Simulation summary

Within r²SCAN, Tb-doped antipolar orthorhombic Pbca Hf$_{0.5}$Zr$_{0.5}$O$_2$ with 18.8% Tb on the cation sites and 4.69% charge-compensating O vacancies on the O sites (stress-free, Hf$_{13}$Zr$_{13}$Tb$_6$O$_{61}$ SQS supercell, one configuration) (remark: not checked against measurements; the antipolar phase is strongly distorted; a more distorted form of the stress-free antipolar phase is lower) is found to have a minimum pseudocubic lattice parameter of 5.129 Å, an intermediate pseudo-cubic cell parameter of 5.157 Å and a maximum pseudocubic lattice parameter of 5.244 Å.

Within optB88-vdW//rev-vdW-DF2, Ir(Me-amd)(CO)2 adsorbed on Ir(111) precovered with 1.9 Me-amd per nm² (1.61 nm² cell, Me-amd: N,N'-dimethylacetamidinate) (remark: the same calculation in rev-vdW-DF2 missed its lab check on clean surfaces) is found to have an adsorption energy ΔE$_{ads}$ (exothermic negative) of -3.11 eV and a change in adsorption energy relative to the clean surface (positive = weaker binding) of 0.25 eV.

Within HSE06 at r2SCAN's lattice, Mg on Si's site next to Si on N's site in beta-Si3N4 (P63/m) (charge -1, C1 symmetry) (remark: the structure may be metastable in r2SCAN) is found to have a ⟨d(Mg–N)⟩ over 3 N neighbors of the defect Mg of 1.929 Å.

the dissociation of adsorbed CH$_3$CH$_2$OH into CH$_2$CH$_2$OH* and H* on Ru(0001) bearing 1.3 1,5-cyclooctadiene per nm² (1.59 nm² cell, cod: 1,5-cyclooctadiene) was studied in r2SCAN+rVV10//rev-vdW-DF2 (remark: not checked against measurements), where its reaction energy with each species adsorbed separately equals -0.30 eV.

Within r²SCAN, a Zn atom (bonded to 5 O at 1.88 to 2.32 Å) in amorphous In-Ga-Zn oxide (In:Ga:Zn = 2:1:3) (defect-free, quenched sample 6) (remark: such values missed their lab check; a learned potential made the glass) is found to have a ⁶⁷Zn quadrupole coupling C_Q (eQV_zz/h) of -31.3 MHz and a quadrupolar asymmetry of 0.42.

A surface N atom (bonded to 5 Ta, and to Mo of the adsorbate; 0.6 Å below the adsorbate-free surface's top heavy atom) beside intact adsorbed MoOCl4 on bare cubic TaN(100), distorted (coverage 0.65 per nm²) was studied in r2SCAN+rVV10 (remark: the thin slab distorts; the surface is metastable, as it has a lower form; partly dissociated, with a bond stretched by over 18%; at best metastable, as a reacted form is lower), where its minimum N–Ta bond length equals 2.21 Å, its distance from N to its farthest bonded Ta neighbor equals 2.27 Å and its N–Mo bond length to the adsorbate equals 2.22 Å.

Within ωB97M-V/C-PCM//B3LYP-D4, acid hydrolysis of the Ta–O bond in the Ta$_2$O$_5$ cluster model TaO(OH)$_2$-OTaO(OH)$_2$ by aqueous H$_3$O⁺ (hydrolysis reaction, 6 additional explicit waters, etchant concentration 1 mol/L) (remark: this method missed its lab check; the change with temperature is unreliable; the metal has fewer neighbors than in many solids, so may react far more easily than its film; the metal may hold too few waters; ωB97M-V's barriers on metals are below measured ones; forms with a further bridge, which can be much lower, were left out) is found to have a log₁₀(k$_{TST}$/s⁻¹) per bond (80 °C, [etchant] = 1 M) of 0.1 and a log₁₀(k$_{TST}$/s⁻¹) per bond (160 °C, [etchant] = 1 M) of 2.5.

the dissociation of adsorbed Co(CH$_2$CHCH$_2$)(CO)$_3$ into adsorbed Co(CH$_2$CHCH)(CO)$_3$ and adsorbed H on the Si-terminated (111) surface of CoSi$_2$ precovered with 8.1 H per nm² (surface cell area 1.49 nm²) was studied in RPBE//rev-vdW-DF2 (remark: the layer has a lower arrangement that the search missed; the barrier may be far too high, as the path may not begin at the reactant's lowest pose; it binds differently on the clean surface), where its coverage-induced shift of the transition-state energy from its clean-surface value, both relative to the gas phase equals 0.08 eV.

Within DD-PBE0 on HSE06 geometries, a Ti atom occupying a Hf lattice site (Ti$_{\mathrm{Hf}}$) in polar orthorhombic HfO$_2$ (Pca2$_1$, orthorhombic) (charge -2, spin 1, about C1 symmetry, nucleus: Hf with 7 O at 2.06 to 2.28 Å, 3.51 Å from the atom with the most spin) (remark: the electron may be partly the host's own) is found to have a N↑ − N↓ in the atom's Voronoi cell of 0.003 electrons.

Within RPBE on rescaled r2SCAN geometries, N at an interstitial site (N$_{\mathrm{i}}$) in cubic NiSi$_2$ (nickel silicide) (Fm-3m, cubic) (N$_2$ partial pressure of 1 bar, provided no compound precipitates) (remark: not checked against measurements) is found to have a log10 of the equilibrium concentration of dissolved N in atoms per host atom at 100 °C of -28.4, a log10 of the equilibrium concentration of dissolved N in atoms per host atom at 400 °C of -17.3 and a log10 of the equilibrium concentration of dissolved N in atoms per host atom at 800 °C of -12.2.

Within PBEsol, the band of the bend of CH bonded to two C and Hf (mixed with the C-C stretch of CH bonded to two C and Hf; the 2nd highest in wavenumber of 6 such; 3 modes per cell) at the reacting site after the step Si-H* + Hf(MeCp)2Me(OMe) → Si-Hf(MeCp)2(OMe)* + CH4 on H-terminated Si(100)-(2×1) (one H per dimer atom) (cell area 1.2 nm²) (remark: not checked against measurements; the product may have lower forms) is found to have an infrared intensity I$_⊥$ (per cell, field perpendicular to the surface plane) of 0.5 km/mol.

the aqueous oxidation of the Si-Si bond of SiHF-Si on an edge of a ten-atom cage cut from silicon and capped with H, as on a (100) face (a cluster model of silicon) by H2O2 with F⁻ (3 further explicit waters, etchant at 1 mol/L, its parts already together, multistep oxidation) was studied in PBE0-D3(BJ)/SMD//B3LYP-D4 (remark: this method missed its lab check; B3LYP-D4 and ωB97M-V disagree, so the saddle may be misplaced), where its activation free energy at 25 °C (largest rise from the reactants or any earlier minimum, on or off the pathway) equals 58.0 kJ/mol and its log10 of the pseudo-first-order Eyring rate constant per bond in s⁻¹ at 25 °C and 1 mol/L preassociated etchant equals 2.6.

An As atom occupying a C lattice site (As$_{\mathrm{C}}$) in orthorhombic Si$_2$CN$_4$ (Aea2, orthorhombic) was studied in HSE06 (remark: a lower state may be missing; a charge may not be stable; the carriers may be the host's own; the host's gap may be too narrow; this method missed its lab check), where its E(+/0) - E$_{VBM}$ equals 0.09 eV.

Within r2SCAN ΔSCF on r2SCAN+rVV10 geometries, a C atom (bonded to H and 2 C, and to 3 Co of the surface) of intact adsorbed CoCp2 on adsorbate-free Co(0001) (adsorbed at a surface density of 1.19 × 10¹⁴ per cm²) (remark: its lab check passed, but had no case like this; partly dissociated, with a bond stretched by over 18%; at best metastable, as a reacted form is lower) is found to have a C 1s core-level binding energy relative to E$_F$ (calibrated against one experimental peak) of 284.56 eV.

A Co atom (in C5H5Co; bonded to 5 C, and to 4 Al of the surface) of the adsorbed product of the step CoCp2 → Co(C5H5)* + C5H5* on adsorbate-free Al(111) (adsorbed at a surface density of 0.91 × 10¹⁴ per cm²) was studied in r2SCAN ΔSCF on r2SCAN+rVV10 geometries (remark: its lab check passed, but had no case like this; its calibration, in a metal, may not carry over; the product may have lower forms; less sure for a transition metal in a compound), where its Co 2p3/2 core-level binding energy relative to E$_F$ (calibrated against one experimental peak) equals 778.49 eV.

Mo on Sn's site in rutile SnO2 (P42/mnm) (charge +1, spin 1/2, about D2h symmetry, nucleus: O with 3 Sn at 2.06 to 2.07 Å, 4.97 Å from the atom with the most spin, mean of 4 alike) was studied in DD-PBE0 on HSE06 geometries, where its ¹⁷O hyperfine coupling (A$_{xx}$ + A$_{yy}$ + A$_{zz}$)/3 equals -0.48 MHz, its ¹⁷O dipolar hyperfine coupling T (A∥ = a$_{iso}$ + 2T) equals -0.24 MHz, its electric quadrupole interaction constant eQV_zz/h of O-17 equals 6.65 MHz and its N↑ − N↓ in the atom's Voronoi cell equals 0.001 electrons.

A N–Na defect pair (N$_{\mathrm{O}}$–Na$_{\mathrm{Mg}}$) in rock salt MgO (charge +3, spin 1/2, about C1 symmetry, nucleus: Na with 5 O at 2.13 to 2.27 Å and 1 N at 2.31 Å, part of the defect, 2.31 Å from the atom with the most spin) was studied in DD-PBE0 on HSE06 geometries (remark: the isotropic part lacks core polarization), where its isotropic part of the sodium-23 hyperfine tensor equals -5.49 MHz and its ²³Na dipolar hyperfine coupling T (A∥ = a$_{iso}$ + 2T) equals 0.74 MHz.

Within r²SCAN, tetragonal intermetallic NbAl$_3$ (I4/mmm, tetragonal) (D022 structure, [101] tensile loading, all other stress components relaxed to zero) is found to have a stored elastic energy at 15% elongation of 203.4 meV per atom, a stored elastic energy at 17.5% elongation of 256.7 meV per atom and a stored elastic energy at 20% elongation of 309.0 meV per atom.

Within detailed balance with unit sticking on r2SCAN+rVV10//rev-vdW-DF2, BHI2 adsorbed on Mo(111) (remark: the same calculation in rev-vdW-DF2 missed its lab check on binding energies; some starts fell apart, so it may be short-lived) is found to have a log10 of the desorption rate constant in s⁻¹ at 200 °C of 1.0, a log10 of the desorption rate constant in s⁻¹ at 300 °C of 3.6 and a log10 of the desorption rate constant in s⁻¹ at 400 °C of 5.4.

Within LAK on r2SCAN geometries, a Zn atom (bonded to 4 O; 3.82 Å from the defect) at interstitial H (charge -1; as a hydroxyl; nearest metals Ga at 2.4 Å, Zn at 2.5 Å, Zn at 2.5 Å, Zn at 2.7 Å and Zn at 2.7 Å) in non-crystalline Ga-Zn oxide of metal composition Ga:Zn = 1:2 (remark: such values missed their lab check; a learned potential made the glass; metals trap two of the electrons, and in HSE06 such forms are almost never as stable as charge +1; includes a lasting rearrangement of the glass) is found to have a ⁶⁷Zn quadrupole coupling C_Q (eQV_zz/h) of -16.6 MHz.

Within LAK with a full core hole on r2SCAN geometries, an O atom (neighbours Zn at 1.84 Å (which has 3 O), Zn at 1.89 Å (4 O), In at 2.02 Å (5 O); 3.56 Å from the defect) at an O vacancy (charge 0; the missing O was bonded to 1 In and 3 Zn; nearest metals Zn at 1.7 Å, In at 2.4 Å, Zn at 2.4 Å, Zn at 2.7 Å and Zn at 3.0 Å) in non-crystalline In-Zn oxide of metal composition In:Zn = 1:2 (spectral broadening 1 eV, measured ZnO peak used as the energy calibration standard) (remark: not checked against measurements; a learned potential made the glass) is found to have an O K-edge XANES peak height (absolute cross section, peak 1 of 3) of 0.65 Mb, an O K-edge absorption cross section at the 2nd of 3 peaks of 1.03 Mb and an oxygen K-edge X-ray absorption cross section at peak 3 of 3 of 0.53 Mb.

gaseous CoOBr2 (name: dibromooxocobalt) was studied in binary-encounter-Bethe (BEB) theory on G0W0 levels//ωB97X-D3(BJ) (remark: not checked against measurements), where its total electron-impact ionization cross section at 12 eV equals 0.347 Å², its total electron-impact ionization cross section at 15 eV equals 2.09 Å², its total electron-impact ionization cross section at 20 eV equals 4.91 Å², its total electron-impact ionization cross section at 30 eV equals 8.56 Å², its total electron-impact ionization cross section at 50 eV equals 11.6 Å² and its total electron-impact ionization cross section at 70 eV equals 12.3 Å².

Within HSE06, an extra Al atom on the surface of free-standing puckered monolayer GeSe is found to have a lowest-energy charge state for a mid-gap Fermi level of 1 e, a maximum stable defect charge q$_{max}$ of 1 e and a minimum stable charge state of -1 e.

Os diffusion via vacancies in cubic W (Pm-3n, cubic) (on the W sublattice, in a pair with one W vacancy) was studied in r²SCAN, where its Bader charge of Os in the lowest-energy configuration equals -1.35 e, its magnetic moment of Os in the lowest-energy state equals 0 μ_B, its ΔV$_{rel}$ (ground state) equals -8.8 Å³ and its shortest Os–W interatomic distance in the most stable configuration equals 2.73 Å.

Interstitial F in ZnTe (F-43m) (in the lowest form on its migration path) was studied in r²SCAN (remark: not checked against measurements), where its relaxation volume for q = -1, E$_F$ at the VBM equals 3.5 Å³ and its relaxation volume ΔV$_{rel}$ of the -1 charge state, Fermi energy at the conduction band edge equals -12.6 Å³.

N(CH3)2 adsorbed on Ni/Si-terminated NiSi(010) (axes b < a < c) was studied in RPBE//rev-vdW-DF2 (remark: the same calculation in rev-vdW-DF2 missed its lab check), where its formation energy taking CH$_4$(g), NH$_3$(g) and H$_2$(g) as reference states equals 1.96 eV.

A surface Al atom (bonded to 4 O, and to N of the adsorbate; 1.7 Å below the adsorbate-free surface's top heavy atom) beside intact adsorbed ZrCp(NMe2)3 on amorphous Al2O3 with 7.2 OH per nm² (coverage 0.45 per nm²) was studied in HSE06 ΔSCF on r2SCAN+rVV10 geometries (remark: its lab check passed, but had no case like this; one small patch, and a learned potential made the glass; the surface is metastable, as it has a lower form; its calibration, in a metal, may not carry over; at best metastable, as a reacted form is lower; a bond of the surface opens), where its BE(Al 2p3/2) relative to E$_{vac}$ of the surface prior to adsorption (single-line experimental calibration) equals 79.47 eV.

interstitial H near the interface of Al2O3 on Si(001) (3.7 Å into the Si from interface 1, the upper (001) face of Si against Al2O3, bonded to 2 Si at charge +1, bonded to 1 Si at charge -1) was studied in HISS (remark: one site in one model; its depth differs with its charge; the same calculation in HSE06 missed its lab check), where its defect effective U parameter centered on charge state 0 equals 0.12 eV.

A C atom occupying an Al lattice site (C$_{\mathrm{Al}}$) in cubic ordered AlSb$_{0.125}$As$_{0.875}$ (F-43m, cubic) (ordered alloy, 16e site, first shell of 3 As and 1 Sb atoms, mean neighbour distance 2.49 Å) was studied in r2SCAN with HSE06 band edges (remark: this method missed its lab check on levels), where its zero-phonon line for hole capture in charge state 0 equals 1.15 eV, its reorganization energy for hole capture by the q = 0 defect equals 0.12 eV, its mean phonon energy ħω for hole capture at q = 0 equals 36 meV, its HR factor S, lower limit (h⁺ capture, charge state 0) equals 3.2, its ΔE$_b$ (classical, nonradiative hole capture, q = 0) equals 2.31 eV and its spectral width of the emission at T = 300 K (h⁺ capture, initial q = 0) equals 0.20 eV.

A Re atom occupying a Si lattice site (Re$_{\mathrm{Si}}$) in cubic Ni$_3$Si (nickel silicide) (Pm-3m, cubic) was studied in RPBE on r2SCAN geometries (remark: not checked against measurements), where its solution energy of Re relative to bulk Re and bulk Si equals 2.20 eV.

Within LAK on r2SCAN geometries, a Zn atom (bonded to 4 O; to 5 O without the defect; 2.93 Å from the defect) at an O vacancy (charge +2; the missing O was bonded to 2 In and 1 Ga; nearest metals Ga at 1.3 Å, In at 2.4 Å, In at 2.5 Å, Zn at 2.9 Å and In at 3.3 Å) in amorphous oxide with a metal composition of In:Ga:Zn = 10:1:1 (remark: such values missed their lab check; a learned potential made the glass; includes a lasting rearrangement of the glass) is found to have a ⁶⁷Zn quadrupole coupling C_Q (eQV_zz/h) of 15.6 MHz.

A Ta atom occupying a Ga lattice site (Ta$_{\mathrm{Ga}}$) in wurtzite GaN (charge +1, spin 1/2, about Cs symmetry, nucleus: Ga with 4 N at 1.94 to 1.98 Å, 3.28 Å from the atom with the most spin, mean of 2 alike) was studied in PBEsol on HSE06 geometries (remark: rough, as it's sensitive to the k-mesh; the isotropic part lacks core polarization), where its ⁶⁹Ga isotropic hyperfine coupling equals 80.8 MHz and its axial hyperfine coupling constant b of ⁶⁹Ga (with A∥ = a + 2b) equals 2.00 MHz.